DFT results

Formula  Space group  Case  Theory  Result
Fe2Co3  I4/mmm  -  PBEsol+DMFT  largest lasting moment of a d shell in the paramagnet 2.246 μB; largest instantaneous moment of a d shell 2.579 μB
M'-gadolinium tantalate  -  substitutional vanadium on the Ta site, 1 in 4  PBEsol+DMFT  largest lasting moment of a d shell in the paramagnet 0.045 μB; largest instantaneous moment of a d shell 1.456 μB
CrFe2Ga  F-43m  -  PBEsol+DMFT  largest lasting moment of a d shell in the paramagnet 2.269 μB; largest instantaneous moment of a d shell 2.737 μB
TiHf$_2$N$_2$O$_3$  Amm2  -  PBEsol+DMFT  largest lasting moment of a d shell in the paramagnet 0.015 μB; largest instantaneous moment of a d shell 1.242 μB
Ir$_7$Fe  I4/mmm  substitutional Mn on the Fe site, 1 in 4  PBEsol+DMFT  largest lasting moment of a d shell in the paramagnet 2.043 μB; largest instantaneous moment of a d shell 2.806 μB
PdCaP  Amm2  -  PBEsol+DMFT  largest lasting moment of a d shell in the paramagnet 0.039 μB; largest instantaneous moment of a d shell 0.681 μB; mass enhancement of the quasiparticles 1.015
phi-Al$_{10}$Mn$_3$  -  substitutional Si on the Al site (13-fold site), 1 in 20  PBEsol+DMFT  largest lasting moment of a d shell in the paramagnet 1.005 μB; largest instantaneous moment of a d shell 2.146 μB
Mo$_4$WN$_5$  P$\bar{6}$m2  neutral N vacancy (site 2 of 3), 40-atom cell  PBEsol+DMFT  largest lasting moment of a d shell in the paramagnet 0.134 μB; largest instantaneous moment of a d shell 1.717 μB
RuAl2  Fddd  Sb substituting for Ru, 1 in 8  PBEsol+DMFT  largest lasting moment of a d shell in the paramagnet 0.059 μB; largest instantaneous moment of a d shell 1.414 μB
Ir$_8$Fe$_3$  C2/m  -  PBEsol+DMFT  largest lasting moment of a d shell in the paramagnet 1.173 μB; largest instantaneous moment of a d shell 2.150 μB; mass enhancement of the quasiparticles 1.798
Nb2WTiO8  Cmmm  (010)-oriented surface, 10.3 Å slab  PBEsol+DMFT  largest lasting moment of a d shell in the paramagnet 0.153 μB; largest instantaneous moment of a d shell 1.482 μB; mass enhancement of the quasiparticles 1.095
MnCr$_4$AgSe$_8$  I$\bar{4}$m2  substitutional S on the Se site (next to 3 Cr and 1 Mn), 1 in 16  PBEsol+DMFT  largest lasting moment of a d shell in the paramagnet 4.398 μB; largest instantaneous moment of a d shell 4.457 μB
RuCoPbO6  P312  -  PBEsol+DMFT  largest lasting moment of a d shell in the paramagnet 1.159 μB; largest instantaneous moment of a d shell 1.981 μB
Y2IrCoZn  Imm2  -  PBEsol+DMFT  largest lasting moment of a d shell in the paramagnet 0.234 μB; largest instantaneous moment of a d shell 1.439 μB; mass enhancement of the quasiparticles 1.221
PtNbS$_4$  P$\bar{3}$m1  substitutional Sb on the S site (next to 3 Nb), 1 in 16  PBEsol+DMFT  largest lasting moment of a d shell in the paramagnet 0.222 μB; largest instantaneous moment of a d shell 1.700 μB
NiTaSi  P$\bar{6}$2m  substitutional As on the Si site (next to 3 Ni and 6 Ta), 16.7% As  PBEsol+DMFT  largest lasting moment of a d shell in the paramagnet 0.063 μB; largest instantaneous moment of a d shell 1.016 μB